Calculated properties

[PET-MAD-S 1.6 (machine-learned potential)] orthorhombic Ga5 Ti3 in Pmmm: formation energy = -0.49 eV/atom
[AM05] monoclinic Ge2 Se6 Sn1 in C2/c: volume = 29.3 Å³/atom